First-principles data

SiOCH model surface of methylated a-SiO2 (2.8 Si-CH3/nm², 1.4 OH/nm²), reaction O-[C3H9Si]* + Si(OH)(OtBu)3 → O-Si(OtBu)3* + [C3H9Si]OH (Si(OH)(OtBu)3 = tris(tert-butoxy)(hydroxy)silane) at a full inhibitor layer of (dimethylamino)trimethylsilane (bound by SiMe3(NMe2) + H* → SiC3H9* + C2H7N; 0.7 per nm²), surface cell area 1.45 nm², p = 10 Pa | transition-state theory on rev-vdW-DF2//r2SCAN+rVV10 (remark: not checked against measurements; a higher saddle may lie on the way; from a constrained structure, not a true saddle; one patch of a glass that a learned potential made; the slab may have a lower form; with estimated vibrations) | log10 of the net rate per site in s⁻¹ at 150 °C, ignoring competing reactions -33.3 | log10 of the net rate per site in s⁻¹ at 250 °C, ignoring competing reactions -27.6 | log10 of the net rate per site in s⁻¹ at 350 °C, ignoring competing reactions -23.8
amorphous WO3 with an OH density of 4.1 nm⁻², as a model of native W oxide, reaction O-H* + Si(nPr)(OMe)3 → O-Si(nPr)(OMe)2* + MeOH (Si(nPr)(OMe)3 = trimethoxy(propyl)silane), in-plane cell area 1.46 nm² | rev-vdW-DF2//r2SCAN+rVV10 (remark: r2SCAN+rVV10 missed its lab check on barriers; a higher saddle may lie on the way; an approximate top, which may be no true saddle; one patch of a glass that a learned potential made) | transition-state energy relative to the adsorbed state 0.76 eV | ΔE‡ relative to the separated reactants -0.38 eV
bare amorphous Al2O3 substrate, reaction [C6H5N]H* + Ru(EtCp)2 → [C6H5N]Ru(EtCp)* + EtCpH (Ru(EtCp)2 = bis(ethylcyclopentadienyl)ruthenium) at a full inhibitor layer of aniline (bound by aniline → C6H6N* + H*; 2.7 per nm²), less one molecule per cell,, surface cell area 1.11 nm², p = 10 Pa | transition-state theory on r2SCAN+rVV10 (remark: not checked against measurements; crowded by its periodic images; one patch of a glass that a learned potential made; with estimated vibrations) | Arrhenius parameter E_a for the rate constant from the adsorbed state at 250 °C 3.66 eV | log10 of the pre-exponential factor for the reaction from the adsorbed state in s⁻¹ at 250 °C 13.7 | lg(k/s⁻¹) for the reaction starting from the adsorbed state, 250 °C -21.6
(NH2 + H)/Si(100)-(2×1) (1 NH2 and 1 H per dimer, all NH2 on the same side of the row), MoCl5 adsorbed on a full inhibitor layer of butanethiol (bound by BuSH + NH2* → C4H9S* + NH3; 3.4 per nm²), surface cell area 1.18 nm², p = 10 Pa | transition-state theory on HSE06-D3(BJ)//r2SCAN+rVV10 (remark: not checked against measurements; its electronic state is in doubt; with estimated vibrations) | log10 of the fractional coverage of physisorbed or chemisorbed intact molecules in equilibrium with the gas at 400 °C, not counting reactions -8.8